Crystal	Symmetry	Method	Result
Na₃H₅Se₄O₁₆	P1̄, No. 2	r2SCAN meta-GGA	minimum H–O interatomic distance 1.00 Å; minimum Se–O interatomic distance 1.61 Å; minimum Na–O interatomic distance 2.35 Å
V₆SiAs	Pm3̄, No. 200	r2SCAN meta-GGA	closest V–V contact distance 2.30 Å; minimum V–Si interatomic distance 2.61 Å; minimum V–As interatomic distance 2.64 Å